First-principles data

With r²SCAN with the gap of HSE06, with independent particles, we obtain for Gd4O4Se4Ti (C2/m) a film k at 365 nm of 0.41 and a n_film(365 nm) of 3.11.

Calculations on Ga2LaMg5 (Immm) with r²SCAN, with independent particles yield a film k at 365 nm of 3.07 and a n_film(365 nm) of 1.64.

With r²SCAN, with independent particles, we obtain for LiN5Ti4 (C2/m) a film k at 365 nm of 1.42 and a n_film(365 nm) of 2.89.

Calculations on CrKS4Sn (Pm) with r²SCAN with the gap of HSE06, with independent particles yield a film k at 365 nm of 0.67 and a n_film(365 nm) of 3.11.

Calculations on MnAl2Si (P42nm) with r²SCAN with the gap of HSE06, with independent particles yield a film k at 365 nm of 2.16 and a n_film(365 nm) of 4.45.

Calculations on perovskite strontium ferrate(IV) with r²SCAN, with independent particles yield a film k at 365 nm of 1.77 and a n_film(365 nm) of 1.04.

With r²SCAN, with independent particles, we obtain for Cu16Si7Zn6 (Fm-3m) a film k at 365 nm of 3.49 and a n_film(365 nm) of 1.91.

Calculations on Ag2HgS2SnTe2 (C2) with r²SCAN+rVV10 with the gap of HSE06, with independent particles yield a film k at 365 nm of 1.08 and a n_film(365 nm) of 2.95.

Calculations on SbSc2Te (P63/mmc) with r²SCAN, with independent particles yield a film k at 365 nm of 1.79 and a n_film(365 nm) of 2.84.

Calculations on O3SnTl2 (Pnma) with r²SCAN with the gap of HSE06, with independent particles yield a film k at 365 nm of 0.16 and a n_film(365 nm) of 2.63.

Calculations on cubic perovskite O3SrV with r²SCAN+U, with independent particles yield a film k at 365 nm of 0.77 and a n_film(365 nm) of 2.17.

With r²SCAN, with independent particles, we obtain for C4Nb2Ti3 (C2/m) a film k at 365 nm of 2.40 and a n_film(365 nm) of 2.92.